When CaCu4Ag (Cmmm) is calculated with r2SCAN, the formation energy from the elements is -0.1 eV per atom.
When orthorhombic SnAg7Ba8Te8F8 (No. 22) is calculated with r²SCAN+rVV10, the formation energy from the elements is -2.1 eV per atom.
When WNCl3 (P-1) is calculated with r²SCAN+D4, the formation energy from the elements is -1.0 eV per atom.
When beta-SiB3 is calculated with r²SCAN+rVV10, the formation energy from the elements is 0.0 eV per atom.
When tetragonal Ni2SmSb2 (No. 129) is calculated with r2SCAN, the formation energy from the elements is -0.7 eV per atom.
We ran r²SCANh on Ca7Ag16CuSe16 (Cm) and found that its formation energy from the elements is -0.9 eV per atom.
We ran r²SCAN+rVV10 on Sr(N3)2 (Fddd) and found that its formation energy from the elements is -0.3 eV per atom. When it is measured, the formation enthalpy is 8.8 kJ/mol, or 0.013 eV/atom (298 K).
When HoPtIn (P-62m) is calculated with PBEsol, the formation energy from the elements is -1.0 eV per atom.